Simulation summary

Nb5Ag [Cmmm], keeping the Nb5Cu lattice by DFT-HSE06 → electronic density of states near the Fermi level (within about 0.2 eV) 0.713 states/eV per atom
Sr2Mg2PdPtSi4 [C222], (100) biaxial strain, ε = +2.25% by DFT-PBEsol → electronic density of states near the Fermi level (within about 0.2 eV) 0.326 states/eV per atom, total energy per atom referenced to zero strain 10.25 meV/atom, mean in-plane stress (negative in compression) 3.756 GPa
PdCu4 [I4/m], ε_[001] = +0.75%, uniaxial by vdW-DF-C09 → electronic density of states near the Fermi level (within about 0.2 eV) 0.311 states/eV per atom, total energy per atom referenced to zero strain 0.156 meV/atom, uniaxial stress σ (positive in tension) 0.583 GPa
Ti3Pt2PdGa2Al [Amm2] by r²SCAN+rVV10+SOC (remark: doubtful: the average over energy may be far from the value at the Fermi level itself, and can even change the other way) → electronic density of states near the Fermi level (within about 0.2 eV) 0.571 states/eV per atom
Ti2Nb2C3 [I4/mmm] by DFT-PBEsol → electronic density of states near the Fermi level (within about 0.2 eV) 0.581 states/eV per atom, G_VRH 137.7 GPa, Hill-averaged Young's modulus 347.5 GPa, elastic stiffness constant C11 513.6 GPa, elastic stiffness constant C12 143.9 GPa, elastic stiffness constant C13 118.0 GPa
Hf2PdAg [P4/mmm] by LDA (VWN) (remark: doubtful) → electronic density of states near the Fermi level (within about 0.2 eV) 1.022 states/eV per atom, mean Fermi speed 3.388 10⁵ m/s
TiNiCuAl [F-43m], 4 GPa by DFT-PBEsol → electronic density of states near the Fermi level (within about 0.2 eV) 0.498 states/eV per atom, mean Fermi speed 3.181 10⁵ m/s
NbRh3Ga2 [P4/mmm], keeping the VRh3Ga2 lattice by MS2 → electronic density of states near the Fermi level (within about 0.2 eV) 0.290 states/eV per atom
Cu2Ag5 [C2/m], keeping the Pt2Ag5 lattice by DFT-r2SCAN → electronic density of states near the Fermi level (within about 0.2 eV) 0.272 states/eV per atom
Sc3Ru2Cu [P4/mmm], keeping the Ti3Ru2Cu lattice by HSE12 → electronic density of states near the Fermi level (within about 0.2 eV) 0.432 states/eV per atom
NbPt [P4/nmm] by rSCAN → electronic density of states near the Fermi level (within about 0.2 eV) 0.611 states/eV per atom, mean Fermi speed 4.943 10⁵ m/s
zirconium monosulfide (ZrS) [P4/nmm] by DFT-HSE06 → electronic density of states near the Fermi level (within about 0.2 eV) 0.548 states/eV per atom, mean Fermi speed 5.666 10⁵ m/s
Y3ZrSn2 [P-4m2] by DFT (LDA) → electronic density of states near the Fermi level (within about 0.2 eV) 0.874 states/eV per atom
MgScIrCu [F-43m] by vdW-DF → electronic density of states near the Fermi level (within about 0.2 eV) 0.578 states/eV per atom, mean Fermi speed 4.667 10⁵ m/s
Pd3Si2 [P-3m1] by DFT-PBEsol → electronic density of states near the Fermi level (within about 0.2 eV) 0.493 states/eV per atom, G_VRH 33.58 GPa, Hill-averaged Young's modulus 94.54 GPa, elastic stiffness constant C11 236.4 GPa, elastic stiffness constant C12 142.8 GPa, elastic stiffness constant C13 143.9 GPa
W5TaAl2 [P-4m2] by WC → electronic density of states near the Fermi level (within about 0.2 eV) 0.308 states/eV per atom
Au2AgZn [P4/mmm], at 12 GPa by MS-B86bl → electronic density of states near the Fermi level (within about 0.2 eV) 0.257 states/eV per atom, mean Fermi speed 12.17 10⁵ m/s
TaV2C2 [R-3m], keeping the HfV2C2 lattice by optB88-vdW → electronic density of states near the Fermi level (within about 0.2 eV) 0.587 states/eV per atom
CaMgZn2Al [I-4m2], (001) biaxial strain, ε = +0.75% by DFT (LDA) → electronic density of states near the Fermi level (within about 0.2 eV) 0.497 states/eV per atom
Ta2NbWRu2 [Cmmm] by DFT-r2SCAN → electronic density of states near the Fermi level (within about 0.2 eV) 0.648 states/eV per atom
ordered In0.5Ga0.5 [P-6m2] by r²SCAN+SOC → electronic density of states near the Fermi level (within about 0.2 eV) 0.429 states/eV per atom, mean Fermi speed 14.42 10⁵ m/s
HfNb3N4 [I4/mmm] by DFT-PBEsol → electronic density of states near the Fermi level (within about 0.2 eV) 0.459 states/eV per atom
Na3VH6 [R-3] by DFT (LDA) → electronic density of states near the Fermi level (within about 0.2 eV) 0.701 states/eV per atom, spin polarisation of the electronic states near the Fermi level 100 %, maximum site-projected spin moment 1.665 μ_B
LuCu4Ga [Cmmm] by DFT-PBEsol → electronic density of states near the Fermi level (within about 0.2 eV) 0.458 states/eV per atom, G_VRH 57.31 GPa, Hill-averaged Young's modulus 149.7 GPa, direction-averaged Drude plasma frequency 6.510 eV, direction-averaged ρλ 8.845 10⁻¹⁶ Ω m², ν (Hill average) 0.306